With r2SCAN meta-GGA, we obtain for an O atom (bonded to 3 In; 3.35 Å from the defect) at an O vacancy holding two H (charge +2; as one H on metal and a hydroxyl; the missing O was bonded to 2 In and 2 Ga; nearest metals Ga at 2.0 Å, In at 2.2 Å, Ga at 2.2 Å, In at 2.7 Å and Ga at 3.4 Å) in amorphous In-Ga-O with In:Ga = 3:1 (remark: such values missed their lab check; a learned potential made the glass) a ¹⁷O quadrupolar coupling constant C_Q of 3.22 MHz and an asymmetry parameter η of the electric field gradient tensor of 0.10. With r2SCAN meta-GGA, we obtain for an isolated [001] wire in vacuum, 0.48 nm in diameter, of Ni2Si (Pnma) (modeled as a periodic Ni8Si4 cell of 12 atoms) (remark: this method missed its lab check on elements' work functions; magnetic here, unlike the bulk, perhaps spuriously) a work function Φ of 4.68 eV. Calculations on one manganese atom on an unsupported 1H-WSe2 monolayer with two neighbouring selenium vacancies on the upper side (at the first-order saddle point of the penetration path) with r²SCAN+rVV10 yield a height relative to the layer mid-plane (negative below) of -1.96 angstrom, a Mn Bader charge of 0.76 e, a Hirshfeld magnetic moment of Mn of 3.42 Bohr magnetons, a total magnetic moment of 3 Bohr magnetons, a shortest Mn-Se distance of 2.28 angstrom and a shortest Mn-W distance of 2.31 angstrom. With optB88-vdW//rev-vdW-DF2, we obtain for SiClCH3(ads) → CH3(ads) + SiCl(ads) on Si-terminated t-WSi2(112) (remark: not checked against measurements) a ΔE_rxn (species adsorbed separately) of -0.11 eV. Calculations on a vacancy of O in θ-Al2O3 (C2/m) (charge -1, spin 1/2, on the O site with 3 Al at a mean 1.79 Å, about Cs symmetry, nucleus: O with 3 Al at 1.75 to 1.87 Å, 5.73 Å from the atom with the most spin) with HSE06 hybrid DFT yield a ¹⁷O isotropic hyperfine coupling constant of -15.7 MHz, an anisotropic part b of the ¹⁷O hyperfine interaction (A∥ = a_iso + 2b) of -1.94 MHz, an e²qQ/h for ¹⁷O of 3.39 MHz, a η_Q of 0.14, a spin-up minus spin-down electron count in the atom's Voronoi cell of 0.028 electrons and a local s-channel spin population (PAW-sphere projection) of 0.002 electrons. Calculations on the reaction P-O + HF → P-F + H-O of one molecule with one P-O bond in PSG with a 1:8 P:Si atomic ratio (modeled as Si32P4O74) (bond with the minimum transition-state energy among those sampled) with r²SCAN+rVV10 (remark: barely checked against measurements; the glass is a bond-switching model; probably about 0.2 eV too low, to judge by coupled cluster on molecules; a higher saddle may lie on the way; the molecule is no longer intact at the start; the H passes by way of another atom) yield a barrier to reaction from the molecule's energetically most favourable state beside the bond of 0.76 eV. With r2SCAN meta-GGA, we obtain for interstitial H (charge -1) in amorphous In-Ga-Zn oxide (In:Ga:Zn = 10:1:1) (remark: not checked against measurements; a learned potential made the glass; without the cell's charged background, about 0.2 eV higher per unit of positive charge; with the core hole its sign may differ; some sites include a lasting rearrangement of the glass; most sites probably have a lower form) an initial-state O 1s core-electron binding energy shift (ΔCEBE) from the same atoms in the defect-free host, averaged over O within 4 Å of the defect, mean of 15 sites sampled of -0.08 eV, a minimum over 15 defect sites of the mean initial-state O 1s core-level binding-energy shift of O atoms within 4 Å of the defect, relative to the same atoms without the defect of -0.25 eV and a ΔBE(O 1s) (initial state, with defect minus without for the same atoms, mean over O at r ≤ 4 Å from the defect, max over 15 sites) of 0.09 eV. With HSE06 hybrid DFT, we obtain for substitutional tungsten on the tin site next to a vacant tin site in rutile SnO2 (P4_2/mnm) (at the lowest point of the migration energy curve) (remark: not checked against measurements) a ΔV_rel (q = -2, E_F = E_V) of 4.0 Å3 and a relaxation volume ΔV_rel of the -2 charge state, Fermi energy at the conduction band edge of -13.6 Å3. With PBE0-D3(BJ)/SMD//B3LYP-D4 with 12 explicit outer waters, we obtain for the aqueous equilibrium [TeOF2(OH)3]⁻ ⇌ [TeO2F2(OH)2]²⁻ + H⁺ (remark: the same calculation in ωB97M-V/SMD missed its lab check; the method's mean absolute error on like measurements is 2.2 log units) a −log K_a at 25 °C of 4.0. Calculations on the reaction Ru(C6H6)(chd)* → Ru(chd)* + C6H6* on Ru/Si-terminated CsCl-type RuSi(110) (chd: 1,3-cyclohexadiene) with rev-vdW-DF2 (remark: this method puts whole depositions too far uphill) yield a ΔE_rxn (species adsorbed separately) of -1.46 eV. With rev-vdW-DF2, we obtain for a supported Ag_4 cluster on bare MgO(100) (lowest-energy structure found, unreacted with the surface) (remark: the same calculation in r2SCAN+rVV10 missed its lab check) an average adatom–adatom binding energy per atom of the cluster, isolated-adatom reference (positive = attractive) of 0.96 eV, an energy cost of splitting off one atom as an isolated adatom of 1.59 eV, an energy per atom relative to the bulk metal of 1.24 eV, a cohesive energy per atom of the adsorbed cluster, including its bonding to the surface, vs. free atoms (positive = bound) of 1.53 eV and an E_frag (2 + 2 atoms, fragments adsorbed) of 0.74 eV. Calculations on Al on Sc's site in Al3Sc (Pm-3m) with r²SCAN + defect scattering theory (remark: not checked against measurements) yield a Δρ_0/c in the dilute limit of 12.6 μΩ cm per at.%. With transition-state theory on HSE06-D3(BJ)//r²SCAN+rVV10 with a ωB97M-V cluster correction, we obtain for the etch step (*O)GeF3 + H2O(g) → *OH + GeF3(OH)(g) (H2O breaking the last Ge-O back bond; once the site has reacted with 2 HF; Ge in place of the reacting Si atom; the site also has a dative bond to *OH) on (101)-oriented α-cristobalite SiO2 with 4.9 single surface silanol groups per square nanometer (A_cell = 1.63 nm²) (remark: r2SCAN+rVV10 missed its lab check on barriers; the products lie above the transition state) a log base 10 of the number of barrier crossings per second per open site from the gas at 250 °C and 1 Torr of -1.7, a log base 10 of the number of barrier crossings per second per open site from the gas at 600 °C and 1 Torr of -0.4, a log10 of the forward rate constant (s⁻¹) at 25 °C, starting from the adsorbed reactant of -5.1, a log10 of the forward rate constant (s⁻¹) at 250 °C, starting from the adsorbed reactant of 2.7 and a log10 of the forward rate constant (s⁻¹) at 600 °C, starting from the adsorbed reactant of 6.9. With r²SCAN+SOC + Boltzmann transport with a constant mean free path, we obtain for Ba2Nb5O9 (P4/mmm) (r2SCAN-optimized geometry) (remark: the same calculation in r2SCAN missed its lab check; so anisotropic that a polycrystal's value can lie far from the mean) a low-field Hall coefficient R_0 for H ∥ a at T = 295 K of -3.00 ×10⁻¹⁰ m³/C, an ordinary part of the weak-field Hall coefficient at 295 K for H//c (R_H < 0 if electron-like) of -4.10 ×10⁻¹⁰ m³/C and a 295 K ordinary Hall coeff. (low field, avg. over directions, − for electrons, + for holes) of -3.37 ×10⁻¹⁰ m³/C. Calculations on an O atom (bonded to 1 In, 1 Ga and 1 Zn at 1.81 to 2.10 Å) in amorphous indium gallium zinc oxide with an atomic ratio of In:Ga:Zn = 4:2:3 (defect-free, melt-quenched sample 1) with r2SCAN meta-GGA (remark: such values missed their lab check; a learned potential made the glass) yield a ¹⁷O quadrupolar coupling constant C_Q of 6.65 MHz and an asymmetry parameter η of the electric field gradient tensor of 0.29. With r²SCAN+rVV10, we obtain for the reaction Si2H6(g) + H* → SiH3* + SiH4(g) (exchange with a surface group; the molecule's Si atom gives one of its own H atoms to the leaving group, and takes the surface's) at a surface Si atom on H-covered Si(001)-2×1, strained by −3.0% in its plane (2.22 nm² cell) a TS distance between the two Si atoms that become bonded of 3.07 angstrom, a distance between Si and H at the transition state, the shorter of two bonds the reaction forms of 1.56 angstrom, a TS bond distance Si-H, longer of the two bonds formed in the reaction of 2.24 angstrom, a R(Si-Si) in the transition-state geometry, bond broken of 2.60 angstrom, a R(Si-H) in the transition-state geometry, shorter of the two bonds broken of 1.51 angstrom and a TS bond length of the longer of the two Si–H bonds that are cleaved of 1.82 angstrom. Calculations on Mo(CO)6 adsorbed on a-Si3N4 with an areal density of 4.3 per nm² for NH2 and 4.3 per nm² for NH (supercell area 1.16 nm², p_gas = 10 Pa) with transition-state theory on rev-vdW-DF2//r²SCAN+rVV10 (remark: not checked against measurements; one patch of a glass that a learned potential made; the slab has a lower form) yield a log10 of the equilibrium fractional coverage by the intact molecule at 250 °C, ignoring reactions of -9.8. With r2SCAN meta-GGA, we obtain for P21/c ZrO2 with 6.25% of the cations replaced by Si (Zr30Si2O64 SQS supercell, one configuration, matched to the polar phase's (001) plane at -2% biaxial strain, own lowest-energy orientation) (remark: not checked against measurements; the monoclinic phase is strongly distorted) an energy relative to the polar orthorhombic Pca2_1 film of -40.1 meV per formula unit. With DD-PBE0, we obtain for the N dopant at the O site of amorphous In-Zn-O with cation ratio In:Zn = 5:1 (O site with Zn–O = 2.07 Å and In–O = 2.16, 2.19, 2.33 Å before defect formation, E_F = E_CBM, chemical potentials from ½N2 and ½O2) (remark: a learned potential made the glass; not checked against measurements, and a related check on crystals missed; one site in one model) a formation energy in charge state -1 of 3.89 eV. Calculations on Ti(CH3CH(CH2)O)(CH3CH(CH3)O) adsorbed on Si/Ti-terminated C54-TiSi2(131) (axes a < b < c) with rev-vdW-DF2 yield a d(Ti_ads–Si_surf), shortest of 2.54 angstrom, a d_min(Ti_ads-Ti_surf) of 2.89 angstrom, a d(C_ads–Si_surf), shortest of 1.96 angstrom, a d(O_ads–Ti_surf), shortest of 2.02 angstrom, a longest carbon-carbon bond length in the adsorbate of 1.53 angstrom and a longest intra-adsorbate Ti-O bond length of 2.00 angstrom. Calculations on the polar dissociation of an isolated WF3 molecule to WF2⁺ and F⁻ by electron impact with ωB97M-V//ωB97X-D3(BJ) (remark: not checked against measurements; a ground state's spin is unsure) yield a minimum energy thermochemically required for the reaction at 0 K of 10.53 eV. Calculations on an O atom (bonded to 1 In, 1 Ga and 1 Zn; 2.57 Å from the defect) at an O vacancy holding one H (charge -1; as H on metal; the missing O was bonded to 2 In, 1 Ga and 1 Zn; nearest metals Ga at 1.8 Å, Zn at 1.9 Å, In at 2.3 Å, In at 3.5 Å and In at 3.6 Å) in a-InGaZnO4 (cooling rate 270 K/ps) with r2SCAN meta-GGA (remark: such values missed their lab check; a learned potential made the glass; metals trap two of the electrons, and in HSE06 such forms are almost never as stable as charge +1; includes a lasting rearrangement of the glass) yield a ¹⁷O quadrupolar coupling constant C_Q of 5.05 MHz and an asymmetry parameter η of the electric field gradient tensor of 0.45. Calculations on a free-standing (100) film of 8 cation layers cut from non-polar orthorhombic (Pbcn) Hf0.5Zr0.5O2 (indexed on a 4.9 × 5.7 × 5.2 Å cell, Hf and Zr in alternate planes, bare) with r²SCAN+rVV10 (remark: not checked against measurements) yield a longitudinal surface stress along the 5.21 Å edge of the surface cell (negative if compressive) of -3.58 N/m, a tension-positive surface stress at right angles to the cell's 5.21 Å side of -0.53 N/m and a magnitude of the surface shear stress along the 5.21 Å cell edge of 0.23 N/m. With PBEsol ΔSCF on r²SCAN geometries, we obtain for an arsenic-on-gallium antisite in CuAu-I ordered InGaAs2 (In and Ga in alternate (001) planes (the real alloy is mostly random), charge +2, atom: In with 4 As at 2.61 to 2.68 Å, 4.2 Å from the defect) (remark: such values missed their lab check, which had only other elements; one k-point can split like atoms by about 0.3 eV; less sure, as charge may have moved towards the hole) an E_B(In 3d) − E_B(In 3d, perfect crystal) of 0.44 eV.